In2SnO5 in Cmcm, Sb on Sn's site, in the growth that favours it most
functional: r2SCAN with HSE06 band edges
formation energy with Fermi level at valence band top (charge 0): 0.07 eV

monoclinic La$_2$CoGe in P2$_1$/m, No. 11
functional: r2SCAN with spin–orbit coupling
orbital moments (spins along [1 0 −0.39], Co): 0.089 μB

YZrSb in I4/mmm
functional: DFT (r2SCAN)
Curie Weiss temperature: 36 K

Fm-3m PbF2(111) on Pnma BaBr2(001)
functional: r2SCAN+rVV10 with HSE06 band edges
remark: this method missed its lab check
conduction offset (film less substrate): -0.67 eV

orthorhombic Ti$_6$Mn$_5$Au in Immm, No. 71
functional: DFT (r2SCAN)
energy above hull: 37 meV/atom

orthorhombic Hf$_2$RhPt in Cmcm, No. 63
functional: DFT (r2SCAN)
field gradient Vzz (Pt): 17.5 ×10²¹ V/m²
field gradient's asymmetry (Pt): 0.28

ScIrSi in Pnma
functional: DFT (r2SCAN)
quadrupole coupling size (Ir): 323 MHz
highest NQR line (Ir): 169 MHz

orthorhombic La$_3$SbN in Cmmm, No. 65, antimony-121 Mössbauer spectra
functional: r2SCAN+rVV10
quadrupole coupling (Sb): 1.25 mm/s
field gradient Vzz (Sb): -2.84 ×10²¹ V/m²
field gradient's asymmetry (Sb): 0.73

triclinic C$_4$H$_6$FKN$_2$O$_6$S in P$\bar{1}$, No. 2, holes in the valence band
functional: HSE06 with spin–orbit coupling
remark: The holes are so heavy that they may hop rather than move in bands, which the calculation assumes
highest power factor over relaxation time (600 K): 2.6 ×10¹⁰ W/(m K² s)
highest power factor over relaxation time (900 K): 2.0 ×10¹⁰ W/(m K² s)

Ti3CBi in Cmcm
functional: DFT (r2SCAN)
lowest plasmon: 16.76 eV
width of hyperbolic range: 0.00 eV

α-cristobalite-type SiO$_2$(111)/Cu(111) interface
functional: r2SCAN+rVV10
remark: this method failed a lab check: a work of adhesion's change between two substrates
work of separation: 0.26 J/m²
work of adhesion (at most twice the metal's surface energy): 0.26 J/m²
contact angle: 149 degrees
experiment: Cu on SiO2: work of adhesion 0.474 J/m² (1423 K, liquid metal, no Ti added, contact angle)

FeGa$_3$(001) on SiB$_3$(100)
functional: r2SCAN+rVV10 with HSE06 band edges
valence offset (film less substrate): 0.73 eV
conduction offset (film less substrate): -0.52 eV

rhombohedral Mg$_4$PtSi$_2$ in R$\bar{3}$m, No. 166
functional: DFT (r2SCAN)
field gradient Vzz (Pt): -38.4 ×10²¹ V/m²
field gradient's asymmetry (Pt): 0.00

Au(100)/Bi$_2$Te$_3$ monolayer junction
functional: r2SCAN+rVV10 with HSE06 band edges
remark: this method failed a lab check: a barrier's change between two contacts, against spectra
electron barrier: -0.728 eV
hole barrier: 1.166 eV

tetragonal Sr$_4$AgZn$_2$ in I4/mmm, No. 139
functional: DFT (r2SCAN)
field gradient Vzz (Sr): 4.43 ×10²¹ V/m²
field gradient's asymmetry (Sr): 0.18
quadrupole coupling size (Sr): 32.7 MHz
highest NQR line (Sr): 5.43 MHz

monoclinic Nb$_2$Rh$_4$Zn$_3$ in C2/m, No. 12, neutral Nb monovacancy (V$_{\mathrm{Nb}}$), at the Nb-rich extreme
functional: DFT (r2SCAN)
remark: ends as Zn on Nb's site beside a vacancy of Zn
change of net moment: 0.0 μB

monoclinic CuMn$_4$O$_8$ in C2/m, No. 12
functional: DFT (r2SCAN)
Curie Weiss temperature: 25 K

BaAgBiSe3 in P21/m
functional: r2SCAN with spin–orbit coupling
remark: The undoped crystal's own electrons and holes change the coefficient by 10 μV/K or more up to 10¹⁸ per cm³ at 600 K and up to 10¹⁹ at 900 K, and the second set's often at heavier doping and lower temperature too. Those values, of which some even have their sign reversed, hang on the gap, and on giving electrons and holes the same relaxation time. r2SCAN usually makes a gap too narrow. HSE06 gives these bands a gap of 1.00 eV
undoped Seebeck coefficient with scattering by density of states (300 K): -1042 μV/K

tetragonal PbTiO$_3$(100) on cubic C(100)
functional: r2SCAN+rVV10 with HSE06 band edges
valence offset (film less substrate): -0.99 eV
conduction offset (film less substrate): -3.45 eV

CoGe$_2$(110)/Mg$_2$SiO$_4$(101)
functional: r2SCAN+rVV10
remark: this method failed a lab check: work of separation
work of separation: 1.24 J/m²

tetragonal ZrNb$_2$Mn$_3$ in P4/mmm, No. 123
functional: r2SCAN with spin–orbit coupling
orbital moments (spins along c, Zr): -0.029 μB
orbital moments (spins along a, Zr): -0.022 μB

monoclinic Sr$_2$BiScO$_6$ in P2$_1$/c, No. 14, Bi antisite on the Sc site (Bi$_{\mathrm{Sc}}$)
functional: r2SCAN with HSE06 band edges
remark: further charges may be stable
zero phonon line (hole capture at charge 0): 2.21 eV
relaxation energy (hole capture at charge 0): 0.57 eV
mean phonon energy (hole capture at charge 0): 71 meV
emission peak if radiative (hole capture at charge 0): 1.64 eV
emission width at 300 K (hole capture at charge 0): 0.51 eV

orthorhombic Ti$_3$MnN in Cmcm, No. 63
functional: r2SCAN with spin–orbit coupling
orbital moments (spins along [1 0.35 0], Mn): 0.007 μB
orbital moments (spins along [1 −0.21 0], Mn): 0.009 μB

BaIrGe3 in I4mm
functional: DFT (r2SCAN)
field gradient Vzz (Ir): -1.21 ×10²¹ V/m²
field gradient's asymmetry (Ir): 0.00